First-principles data

The (100) surface of BaAg2In2 (P4/nmm) (4.8 Å film) was studied in r2SCAN, where its density of states within about 0.2 eV of the Fermi level equals 0.609 states/eV per atom.
Within PBEsol, ZnPt7Si2 (I4/mmm) is found to have a density of states within about 0.2 eV of the Fermi level of 0.410 states/eV per atom, a shear modulus (Hill average) of 78.83 GPa, a Young's modulus (Hill average) of 212.6 GPa, an elastic constant C11 of 324.0 GPa, an elastic constant C12 of 205.7 GPa and an elastic constant C13 of 178.8 GPa.
Within HSE06, a (10-10) thin film of Al6PdLa2 (film thickness ~10 Å, plane indexed on the ordered lattice, Zn replacing the outermost Al atoms) is found to have a density of states within about 0.2 eV of the Fermi level of 0.427 states/eV per atom.
In4Rh2IrBa(10-10) (R-3m) (thickness t = 6.5 Å) was studied in r2SCAN+SOC, where its density of states within about 0.2 eV of the Fermi level equals 0.657 states/eV per atom.
Within HSE06, RhSrBaO3(100) (C2/m) (thickness t = 19.6 Å) is found to have a density of states within about 0.2 eV of the Fermi level of 0.284 states/eV per atom.
Ga6NiLa2(111) (Fm-3m) (thickness t = 15.3 Å) was studied in r2SCAN+rVV10, where its density of states within about 0.2 eV of the Fermi level equals 0.364 states/eV per atom.
Within r2SCAN, Al6Ga2Co(10-10) (P-62m) (thickness t = 17.8 Å) is found to have a density of states within about 0.2 eV of the Fermi level of 0.302 states/eV per atom.
AlCo8(101) (I4/mmm) (thickness t = 9.4 Å) was studied in r2SCAN+rVV10, where its density of states within about 0.2 eV of the Fermi level equals 0.702 states/eV per atom, its spin polarisation near the Fermi level equals -61.36 % and its largest spin moment on one atom equals 2.033 μB.
Within BEEF-vdW, a (110) thin film of BiAgMg (roughly 12 Å in thickness, outermost Ag sites occupied by Hg) is found to have a density of states within about 0.2 eV of the Fermi level of 0.444 states/eV per atom.
SrCuBi (P-6m2) was studied in OFR2, where its density of states within about 0.2 eV of the Fermi level equals 0.251 states/eV per atom and its mean Fermi velocity equals 3.706 10⁵ m/s.
Within r2SCAN+SOC, WSi2C3(010) (Imm2) (thickness t = 4.8 Å) is found to have a density of states within about 0.2 eV of the Fermi level of 0.125 states/eV per atom.
The (10-10) surface of LaScPd2Ga2 (P-3m1) (7.7 Å film) was studied in BLYP, where its density of states within about 0.2 eV of the Fermi level equals 0.908 states/eV per atom.